W<sub>4</sub>NbMoC<sub>6</sub> (Cm) | PBE (remark: doubtful: it includes the strain energy of another functional's geometry) | mixing enthalpy with respect to Cm W<sub>2</sub>MoC<sub>3</sub> and Cm W<sub>2</sub>NbC<sub>3</sub> -1.380 meV atom⁻¹
Pb6S5Se (C2/m) | PBE (remark: doubtful: the gap is so narrow that the bands may be inverted) | electron effective mass m* 0.14 m_0
MoN (P3m1), O incorporated on the N sublattice, 1 out of 18 | PBE | electronic density of states near the Fermi level (within about 0.4 eV) 0.531 states/eV per atom
Tl<sub>2</sub>SnCl<sub>6</sub> (I4/mmm) | r2SCAN+rVV10 | electron effective mass m* 0.43 m_0